Within DFT (r2SCAN), an O atom (neighbours Ga at 1.87 Å (which has 5 O), Zn at 1.97 Å (4 O), In at 2.11 Å (6 O); 3.07 Å from the defect) at an O vacancy (charge 0; the missing O was bonded to 1 In, 1 Ga and 1 Zn; nearest metals In at 1.4 Å, Zn at 1.9 Å, Zn at 2.7 Å, Ga at 3.1 Å and In at 3.4 Å) in In-Ga-Zn oxide (amorphous, 4:2:3 metal atomic ratio) (remark: not checked against measurements; a learned potential made the glass; with the core hole its sign may differ) is found to have an O 1s binding energy shift in the initial-state approximation, relative to the O mean in the pristine film of -0.77 eV and an initial-state contribution to the O 1s binding energy shift, referenced to the same atom with no defect present of -0.69 eV.
The band of the umbrella of CH3 bonded to Si (2 modes per cell) at the reacting site after the step O-H* + O-SiMe2(NMe2)* → (O)2SiMe2* + HNMe2 (earlier: SiMe2(NMe2)2 binds at O-H and loses NMe2 as HNMe2) on amorphous SiO2 surface model (OH coverage = 4.1 nm⁻²) (cell area 1.5 nm²) was studied in DFT-PBEsol (remark: not checked against measurements; one small patch, and a learned potential made the glass; the product may have lower forms; rough, from few k-points), where its IR band intensity per simulation cell (sum over both field directions parallel to the surface) equals 67 km/mol.
CH3N(CH)CH2* + O* → CH3N(CH)CH* + OH* on Mo(110) was studied in optB88-vdW//rev-vdW-DF2 (remark: the same calculation in rev-vdW-DF2 missed its lab check), where its activation energy relative to the separately adsorbed reactants equals 1.50 eV.
P substituting for Al at the Σ5 (310)[001] symmetric tilt grain boundary in CsCl-type NiAl (1.29 solute atoms per nm²) was studied in DFT (r2SCAN), where its minimum P–Ni separation equals 2.24 Å, its minimum P–Al separation equals 2.43 Å and its additional expansion perpendicular to the boundary plane vs. the clean boundary equals -0.05 Å.